DFT results

We ran r2SCAN on a Si vacancy in tungsten disilicide (WSi₂) (I4/mmm) (remark: not checked against measurements) and found that its migration volume (in the basal plane) is 1.6 Å³, its Vineyard attempt frequency (in the basal plane) is 13 THz and its magnitude of the saddle's imaginary frequency (in the basal plane) is 3.8 THz. We ran r2SCAN on a Hf interstitial in hafnium disilicide (HfSi₂) (Cmcm) (remark: not checked against measurements; its lowest form is Hf on Si's site plus Si interstitial; a lower path may exist) and found that its migration volume (along c) is 1.2 Å³, its Vineyard attempt frequency (along c) is 19 THz and its magnitude of the saddle's imaginary frequency (along c) is 2.5 THz.